Calculated properties

When a sulfur substitutional on chlorine (site 2 of 2) in rubidium chloride (R3m, rhombohedral) (x_S = 12.5%) is calculated with r2SCAN (remark: doubtful: differences from other cells or methods may come from unequal k-meshes, smearings or other settings), the largest spin moment on one atom is 0.866 μB.